rev-vdW-DF2 gives SiCl2 adsorbed on a silicon-terminated Mo3Si(110) slab precovered with 14.8 nitrogen atoms per nm² (cell cross-section 1.35 nm^2) (remark: the surface itself rearranges; the layer has a lower arrangement that the search missed; may include a further rebuilding of the surface) a shortest Cl–Mo bond length between adsorbate and surface of 2.77 Å, a shortest bond from adsorbate Si to surface Si of 2.39 Å, a shortest Si–Mo bond length between adsorbate and surface of 2.50 Å and a maximum Cl-Si bond length within the adsorbate of 2.13 Å. PBEsol predicts that the band of the Si-O stretch of O bonded to two Al and Si (mixed with the bend of OH bonded to two Al; skeletal bend at Si bonded to three C and O; one mode per cell) at the reacting site before the step O-SiMe3* + AlMe3 → O-AlMe2* + SiMe4 (earlier: SiMe3(NMe2) binds at O-H and loses NMe2 as HNMe2) on hydroxylated α-Al2O3(0001), with 15.3 bridging OH per nm² (1.4 nm² cell) (remark: such values missed their lab check in r2SCAN+rVV10) has a wave number (harmonic) of 903 cm^-1. PBEsol ΔSCF on HSE06 geometries predicts that an N atom (bonded to 3 Si at 1.72 to 1.91 Å; 1.9 Å from the defect's centre; 5.0 Å into the amorphous Si3N4 from the other interface) at a Si dangling bond (backed by three N) (charge -1; 6.9 Å into the amorphous Si3N4 from the interface) in a stack of Si3N4 with an overlayer of SiO2 (remark: atoms' shifts narrowly missed their lab check; one small model of the interface) has a N 1s chemical shift relative to the same atom in the absence of the defect of -1.32 eV, an initial-state N 1s binding energy shift relative to the same atom in the defect-free structure of -1.06 eV and a final-state term of ΔEB(N 1s) relative to the same atom in the defect-free model of -0.26 eV. r2SCAN+rVV10 gives an isolated slab with 8 metal-atom layers built from bulk P42/nmc HfO2 in the (101) orientation (indexing cell 3.6 Å × 3.6 Å × 5.2 Å, H2O uptake of 4 per 45 Å² per side) (remark: not checked against measurements; it may have no barrier to the lower form; only metastable) a surface stress component parallel to the 7.13 Å lattice vector (positive = tensile) of -1.45 N/m, a τ⊥ (surface stress normal to the 7.13 Å cell edge, tension positive) of 1.16 N/m and a magnitude of the surface stress fxy (x along the 7.13 Å cell edge) of 0.01 N/m. HSE06+D3(BJ) gives an O vacancy with 2 N in place of 2 O beside it near the interface of amorphous HfO2 on monolayer MoS2 (at a depth of 1.1 Å in amorphous HfO2 from interface 1) (remark: one site in one model; involves a charge at which two N have bonded as N2 or its anion; the defect moves or rebonds away from this site) a total spin moment in charge state +3 of 1 μB and a peak single-atom spin from Hirshfeld population analysis, on N, in the +3 charge state of 0.39 μB. optB88-vdW//rev-vdW-DF2 gives SiH3CH3* → CH3* + SiH3* over CoSi(100) terminated by Co and Si, iPr-amd precoverage 1.3 nm⁻² (1.56 nm² cell, iPr-amd: N,N'-diisopropylacetamidinate) (remark: the same calculation in rev-vdW-DF2 missed its lab check on clean surfaces' barriers; it may split as it lands; the barrier may be too high, as the path starts above the reactants' lowest state) an ETS − EIS, with the adsorbed reactant as initial state of 1.07 eV. LAK on r2SCAN geometries gives a Ga atom (bonded to 5 O; 3.92 Å from the defect) at interstitial H (charge -1; as a hydroxyl; nearest metals Ga at 2.4 Å, Ga at 2.5 Å, Ga at 2.7 Å, Ga at 2.9 Å and Ga at 3.2 Å) in glassy Ga2O3 (remark: such values missed their lab check; a learned potential made the glass; metals trap two of the electrons; includes a lasting rearrangement of the glass) a NQCC C_Q for Ga-71 of 9.8 MHz. r2SCAN gives an O atom (bonded to 1 In and 3 Zn at 1.94 to 2.36 Å) in amorphous In-Ga-Zn oxide (In:Ga:Zn = 1:3:6) (defect-free, quenched sample 8) (remark: such values missed their lab check; a learned potential made the glass) a ¹⁷O quadrupole coupling constant (C_Q) of -2.79 MHz and an electric field gradient asymmetry parameter of 0.13.